First-principles data

| formula | space group | system | functional | remark | result |
|---|---|---|---|---|---|
| BaSrMnWO6 | R-3m | 2 + 2 superlattice | RPBE | doubtful: it includes the strain energy of another functional's geometry | formation energy -2.26 eV/atom |
| LaScTaNbO₈ | Cm, monoclinic | 2 + 2 superlattice | SevenNet-l3i5 (machine-learned potential) | - | volume 14.0 Å³/atom |
| HfSTe | - | nanosheet | optB86b-vdW | - | density of states within about 0.2 eV of the Fermi level 0.224 states/eV per atom |
| BiSbTe₃ | - | nanosheet, two layers, parallel, Te over a deeper Te | PBE+D3 | doubtful | electron affinity 4.46 eV |